DFT results

According to DFT (PBEsol), Ti6GaSi in Pm-3, no. 200 has a lowest zone-center optical phonon frequency (negative if imaginary) of 157.5 1/cm. At the PET-OMat-S (machine-learned potential) level, BeGeSb2 in I-42d, no. 122 shows a lowest zone-center optical phonon frequency (negative if imaginary) of 69.06 1/cm, a lattice thermal conductivity (κ_xx + κ_yy + κ_zz)/3 at 300 K of 27.16 W m⁻¹ K⁻¹, an in-plane (⊥ c) lattice thermal conductivity at 300 K of 26.94 W m⁻¹ K⁻¹, a c-axis lattice thermal conductivity at 300 K of 27.59 W m⁻¹ K⁻¹ and an isotropic average of the lattice thermal conductivity tensor at 300 K in the absence of isotopic disorder of 28.43 W m⁻¹ K⁻¹. According to SevenNet-0 (machine-learned potential), BaSnN2 in P4/nmm, no. 129 has a lowest zone-center optical phonon frequency (negative if imaginary) of 67.85 1/cm. At the MACE-MPA-0 (machine-learned potential) level, RbCrF6 in R-3, no. 148 (biaxial ε_∥ = -3.6%, (0001) plane) shows a lowest zone-center optical phonon frequency (negative if imaginary) of 40.99 1/cm. According to DFT (r2SCAN), TaVGa2 in Amm2, no. 38 (+1.6% biaxial (001) strain at constant perpendicular cell length) has a lowest zone-center optical phonon frequency (negative if imaginary) of 65.06 1/cm. At the DFT (r2SCAN) level, TaV2MoO6 in R3, no. 146 (remark: doubtful) shows a lowest zone-center optical phonon frequency (negative if imaginary) of 149.9 1/cm. According to DFT (PBEsol), TiCu2Ir in Pmm2, no. 25 has a lowest zone-center optical phonon frequency (negative if imaginary) of 108.3 1/cm, an electron-phonon coupling constant λ of 0.386 and a conduction-electron mean free path at 300 K of 6.661 nm. According to Stillinger-Weber (force field), ordered Cd0.8Zn0.2Se in I-4m2, no. 119 has a lowest zone-center optical phonon frequency (negative if imaginary) of 50.58 1/cm. At the DFT (PBEsol) level, AgNaSn2Br6 in R3, no. 146 (lattice fixed to that of AgNaSn2Cl6) shows a lowest zone-center optical phonon frequency (negative if imaginary) of 26.04 1/cm. At the DFT (PBEsol) level, ordered Ba0.5Ca0.5N2 in C2, no. 5 (biaxial ε_∥ = -3%, (001) plane) shows a lowest zone-center optical phonon frequency (negative if imaginary) of 123.9 1/cm. According to hybrid DFT (HSE06), LaScIn2O6 in R-3 has a lowest zone-center optical phonon frequency (negative if imaginary) of 106.2 1/cm. At the AM05 level, ZnO2 in Pa-3 shows a lowest zone-center optical phonon frequency (negative if imaginary) of 140.8 1/cm. At the PET-OMat-S (machine-learned potential) level, Mn2Sb in P4/nmm (remark: not the ground state) shows a lowest zone-center optical phonon frequency (negative if imaginary) of 80.38 1/cm. According to DFT (PBEsol), Cd2ZrO4 in Pbam, no. 55 has a lowest zone-center optical phonon frequency (negative if imaginary) of 59.64 1/cm, a direction-averaged optical dielectric constant of 5.431 and a long-wavelength refractive index n_∞ averaged over polarisation directions of 2.330. According to DFT (r2SCAN), Ba2CdTeO6 in R-3, no. 148 (+3.6% biaxial (0001) strain at constant perpendicular cell length) has a lowest zone-center optical phonon frequency (negative if imaginary) of 66.08 1/cm, a direction-averaged optical dielectric constant of 4.238 and a long-wavelength refractive index n_∞ averaged over polarisation directions of 2.059. According to DFT (PBEsol), Mo2Co3Ag in P-6m2, no. 187 (lattice fixed to that of Mo2Co3Ni) (remark: doubtful: the cells may be in different spin or electronic states, so their differences needn't come from the stated change) has a lowest zone-center optical phonon frequency (negative if imaginary) of 72.54 1/cm. According to MACE-MPA-0 (machine-learned potential), La3YO8 in Cm (on the lattice of YLu3O8) has a lowest zone-center optical phonon frequency (negative if imaginary) of 68.50 1/cm. At the PET-OMAD-S (machine-learned potential) level, HfPbO4 in Cmmm, no. 65 shows a lowest zone-center optical phonon frequency (negative if imaginary) of -46.43 1/cm. At the N12 level, BaPdInGa in R3m, no. 160 shows a lowest zone-center optical phonon frequency (negative if imaginary) of 76.33 1/cm. At the hybrid DFT (HSE06) level, KRbPdO2 in C2/m, no. 12 shows a lowest zone-center optical phonon frequency (negative if imaginary) of 69.85 1/cm. According to DFT (PBEsol), RuAuF6 in R-3, no. 148 (remark: not the ground state) has a lowest zone-center optical phonon frequency (negative if imaginary) of 71.20 1/cm. At the PET-OMat-S (machine-learned potential) level, MnOsAl in P4/nmm, no. 129 (uniaxial strain ∥ [100]: -1%) shows a lowest zone-center optical phonon frequency (negative if imaginary) of 109.0 1/cm. At the DFT (PBEsol) level, lithium metagermanate in Cc, no. 9 shows a lowest zone-center optical phonon frequency (negative if imaginary) of 129.2 1/cm, a direction-averaged optical dielectric constant of 3.097 and a long-wavelength refractive index n_∞ averaged over polarisation directions of 1.760. In the lab, Li2GeO3 (orthorhombic, Cmc21) shows a refractive index of 1.73 (at 589 nm, single value). At the DFT (PBEsol) level, Na2YAgI5Br in P1 shows a lowest zone-center optical phonon frequency (negative if imaginary) of 23.09 1/cm.